Calculations on VC (Fm-3m, no. 225) (stretched along [111], otherwise unconstrained) with r2SCAN (remark: run without spin, though a magnetic state lies lower at the highest stress; past the first instability in r2SCAN) yield a minimum phonon frequency over q-points commensurate with a small supercell at a tensile strain of 10% (excluding acoustic modes at Γ, imaginary given as negative) of -1.13 THz, a minimum phonon frequency over q-points commensurate with a small supercell at a tensile strain of 17.5% (excluding acoustic modes at Γ, imaginary given as negative) of -4.88 THz and a minimum phonon frequency over q-points commensurate with a small supercell at a tensile strain of 27.5% (excluding acoustic modes at Γ, imaginary given as negative) of -5.98 THz.
Calculations on NiSi (Pnma, no. 62) (MnP-type, b < a < c, uniaxial strain perpendicular to (010), transverse lattice vectors fixed) with r2SCAN yield a minimum phonon frequency over q-points commensurate with a small supercell at a tensile strain of 12% (excluding acoustic modes at Γ, imaginary given as negative) of 2.42 THz.
With r2SCAN, we obtain for RuSi (Pm-3m, no. 221) ((110) biaxial tension, equal in-plane strains, zero out-of-plane normal stress) (remark: run without spin, though a magnetic state lies lower at the highest stress; past the first instability in r2SCAN) a lowest phonon frequency at 6% biaxial strain (small-supercell wavevectors, translational modes excluded, negative if imaginary) of -2.75 THz and a lowest phonon frequency at 10% biaxial strain (small-supercell wavevectors, translational modes excluded, negative if imaginary) of -5.43 THz.
Calculations on GaP (P6₃mc, no. 186) (wurtzite-type, stretched along [0001] with transverse and shear stresses relaxed to zero) with r2SCAN yield a minimum phonon frequency over q-points commensurate with a small supercell at a tensile strain of 12.5% (excluding acoustic modes at Γ, imaginary given as negative) of 2.03 THz.
Calculations on Ru (Fm-3m, no. 225) (under uniaxial compression along [100], all other stress components relaxed) with r2SCAN (remark: run without spin, though a magnetic state lies lower at the highest stress; past the first instability in r2SCAN) yield a min. phonon freq. (10% compressive strain, small-supercell q-points, excl. Γ acoustic modes, imaginary if < 0) of -2.48 THz, a min. phonon freq. (12% compressive strain, small-supercell q-points, excl. Γ acoustic modes, imaginary if < 0) of -4.05 THz and a min. phonon freq. (14% compressive strain, small-supercell q-points, excl. Γ acoustic modes, imaginary if < 0) of -5.50 THz.
Calculations on BAs (F-43m, no. 216) (under uniaxial compression along [110], all other stress components relaxed) with r2SCAN yield a min. phonon freq. (18% compressive strain, small-supercell q-points, excl. Γ acoustic modes, imaginary if < 0) of 3.84 THz.
With r2SCAN, we obtain for BeTe (F-43m, no. 216) (shear plane (111), shear direction [1-10], remaining stresses zero) a lowest phonon frequency at 35% shear strain (small-supercell wavevectors, translational modes excluded, negative if imaginary) of 1.83 THz.
Calculations on SnS₂ (P-3m1, no. 164) (1T polytype, shearing of (0001) planes in the [2-1-10] direction, other stresses allowed to relax) with r²SCAN+rVV10 (remark: the indices depend on the axes' setting, which may be turned 180° about c from the usual one) yield a lowest phonon frequency at 6.1% shear strain (small-supercell wavevectors, translational modes excluded, negative if imaginary) of 1.58 THz.
With r2SCAN, we obtain for TiSi2 (P6222) (C40 structure, in tension along [10-10], other stresses relaxed) a minimum phonon frequency over q-points commensurate with a small supercell at a tensile strain of 12.5% (excluding acoustic modes at Γ, imaginary given as negative) of 2.12 THz.
Calculations on AlRh (Pm-3m, no. 221) (shear plane (110), shear direction [001], remaining stresses zero) with r2SCAN (remark: past the first instability in r2SCAN) yield a lowest phonon frequency at 21% shear strain (small-supercell wavevectors, translational modes excluded, negative if imaginary) of -0.45 THz and a lowest phonon frequency at 24.5% shear strain (small-supercell wavevectors, translational modes excluded, negative if imaginary) of -2.25 THz.
Calculations on GaSb (F-43m, no. 216) (uniaxial tension along [100] superimposed on a constant hydrostatic pressure of 4 GPa, other stress components relaxed, stress and strain relative to the hydrostatic state) with r2SCAN yield a minimum phonon frequency over q-points commensurate with a small supercell at a tensile strain of 25% (excluding acoustic modes at Γ, imaginary given as negative) of 0.49 THz.
With r2SCAN, we obtain for PtAl2 (Fm-3m) (fluorite-type structure, in biaxial tension in (111), equal strains in the plane, free along its normal) a lowest phonon frequency at 6% biaxial strain (small-supercell wavevectors, translational modes excluded, negative if imaginary) of 0.66 THz.
Calculations on CoSi₂ (Fm-3m, no. 225) (cubic fluorite, shear plane (110), shear direction [001], all other σ_ij = 0) with r2SCAN (remark: the structure may change to another form before the highest stress; past the first instability in r2SCAN) yield a lowest phonon frequency at 14.9% shear strain (small-supercell wavevectors, translational modes excluded, negative if imaginary) of -1.57 THz, a lowest phonon frequency at 17.5% shear strain (small-supercell wavevectors, translational modes excluded, negative if imaginary) of -1.91 THz and a lowest phonon frequency at 35% shear strain (small-supercell wavevectors, translational modes excluded, negative if imaginary) of -2.83 THz.
Calculations on RuO₂ (P4₂/mnm, no. 136) (rutile-type structure, uniaxial tension along [110], other stresses relaxed) with r2SCAN (remark: run without spin, though a magnetic state lies lower at the highest stress) yield a minimum phonon frequency over q-points commensurate with a small supercell at a tensile strain of 2.5% (excluding acoustic modes at Γ, imaginary given as negative) of 1.63 THz.
With r2SCAN, we obtain for ScAl₃ (Pm-3m, no. 221) (L12, pulled along [210], free to relax laterally and in shear) a minimum phonon frequency over q-points commensurate with a small supercell at a tensile strain of 15% (excluding acoustic modes at Γ, imaginary given as negative) of 0.43 THz.
With r2SCAN, we obtain for CoAl (Pm-3m) (in shear on (123) along [-1-11], other stresses relaxed) a lowest phonon frequency at 21% shear strain (small-supercell wavevectors, translational modes excluded, negative if imaginary) of 3.03 THz.
Calculations on BP (F-43m, no. 216) (stretched along [110], otherwise unconstrained) with r2SCAN yield a minimum phonon frequency over q-points commensurate with a small supercell at a tensile strain of 15% (excluding acoustic modes at Γ, imaginary given as negative) of 7.33 THz and a minimum phonon frequency over q-points commensurate with a small supercell at a tensile strain of 20% (excluding acoustic modes at Γ, imaginary given as negative) of 6.66 THz.
With r2SCAN, we obtain for AlTi₂C (P6₃/mmc, no. 194) (MAX phase, (0001)[1-100] shear, other stresses relaxed) a lowest phonon frequency at 10.5% shear strain (small-supercell wavevectors, translational modes excluded, negative if imaginary) of 0.81 THz.
Calculations on SnO2 (P42/mnm) (rutile-type structure, in shear on (001) along [010], other stresses relaxed) with r2SCAN yield a lowest phonon frequency at 35% shear strain (small-supercell wavevectors, translational modes excluded, negative if imaginary) of 2.43 THz.
With PBEsol, we obtain for Fe (Im-3m, no. 229) (stretched along [110], otherwise unconstrained) a minimum phonon frequency over q-points commensurate with a small supercell at a tensile strain of 10% (excluding acoustic modes at Γ, imaginary given as negative) of 3.96 THz.
With r2SCAN, we obtain for ZrC (Fm-3m, no. 225) (stretched along [110], otherwise unconstrained) (remark: past the first instability in r2SCAN) a minimum phonon frequency over q-points commensurate with a small supercell at a tensile strain of 15% (excluding acoustic modes at Γ, imaginary given as negative) of -1.06 THz, a minimum phonon frequency over q-points commensurate with a small supercell at a tensile strain of 17.5% (excluding acoustic modes at Γ, imaginary given as negative) of -3.79 THz, a minimum phonon frequency over q-points commensurate with a small supercell at a tensile strain of 20% (excluding acoustic modes at Γ, imaginary given as negative) of -6.40 THz, a minimum phonon frequency over q-points commensurate with a small supercell at a tensile strain of 22.5% (excluding acoustic modes at Γ, imaginary given as negative) of -7.88 THz and a minimum phonon frequency over q-points commensurate with a small supercell at a tensile strain of 25% (excluding acoustic modes at Γ, imaginary given as negative) of -8.99 THz.
Calculations on Al₂Au (Fm-3m, no. 225) (cubic fluorite, shear plane (111), shear direction [11-2], all other σ_ij = 0) with r2SCAN (remark: past the first instability in r2SCAN) yield a lowest phonon frequency at 21% shear strain (small-supercell wavevectors, translational modes excluded, negative if imaginary) of 1.12 THz.
Calculations on Ni (Fm-3m, no. 225) (shear plane (111), shear direction [-1-12], remaining stresses zero) with PBEsol (remark: past the first instability in PBEsol) yield a lowest phonon frequency at 17.5% shear strain (small-supercell wavevectors, translational modes excluded, negative if imaginary) of -0.43 THz and a lowest phonon frequency at 21% shear strain (small-supercell wavevectors, translational modes excluded, negative if imaginary) of -2.00 THz.